DFT results

| compound | space group | case | functional | E_vac − E_F [eV] |
|---|---|---|---|---|
| N2Sc3Si | P63/mmc, No. 194 | (10-10) facet | PBEsol | 3.00 |
| intermetallic TbIrGa3 | Pnma, No. 62 | (212) facet | r²SCAN | 3.87 |
| intermetallic Tb2MgIr2 | C2/c, No. 15 | (11-1) facet | r²SCAN | 3.24 |
| intermetallic Pd5Al3 | I4/mmm, No. 139 | (114) facet | r²SCAN | 4.78 |